Simulation summary

At the r²SCAN level, Mg at the fcc Cu Σ7(111) twist grain boundary (1.16 nm² per solute atom) (remark: only its sign was checked against measurements) shows an effect of solute on work of separation, per solute atom, Rice-Wang (positive = cohesion-enhancing, negative = embrittling), ground-state solute site on either fracture surface of -0.40 eV and a change in work of separation per unit area (solute at its most stable site on either fracture surface) of -0.06 J/m2.